DFT-PBEsol run on CaMoB4 in P6/mmm (remark: doubtful: two programs disagree under PBEsol) finished: resistivity from phonons at 300 K (in the basal plane) = 10.54 μΩ cm, resistivity from phonons at 300 K (along c) = 38.26 μΩ cm, electron-phonon coupling constant λ = 0.353